Simulation summary

orthorhombic SnI2 (Pmmn, #59) / r2SCAN / highest hole effective mass in any crystal direction 1.11 m_e / splitting between the top two valence bands at the VBM 0.11 eV / minimum CB to CB+1 separation ΔE_min around the CBM 0.00 eV / minimum energy spacing between the highest and second-highest valence bands near the band edge 0.00 eV / average in-plane electron effective mass (r2SCAN) 0.16 m_e
AgIn3Se5 (C222) / r²SCAN+rVV10 / highest hole effective mass in any crystal direction 8.74 m_e / splitting between the top two valence bands at the VBM 0.19 eV / minimum CB to CB+1 separation ΔE_min around the CBM 1.28 eV / minimum energy spacing between the highest and second-highest valence bands near the band edge 0.10 eV / absolute CBM offset between spin channels 0.00 eV / energy separation between the VBM and the opposite-spin valence band edge 0.00 eV